## fluorinated m-HfO2(-111) slab with 18.3 F atoms per nm² of surface, C atom (bonded to H, C and 2 Co) of intact adsorbed dicobalt hexacarbonyl tert-butylacetylene, coverage 0.76 per nm²
r²SCAN on r²SCAN+rVV10 geometries results
remark: the surface is metastable, as it has a lower form; a bond of the surface opens
ground-state q_Bader(C): -0.38 e

## Ru(0001), with a full layer of H in fcc hollows, C atom (in a molecule with no bond to the surface; bonded to 3 H and O; 3.7 Å above the adsorbate-free surface's top heavy atom; one of 3 alike) of intact adsorbed Hf(OMe)4, coverage 0.99 per nm²
r²SCAN on r²SCAN+rVV10 geometries results
ground-state q_Bader(C): 0.59 e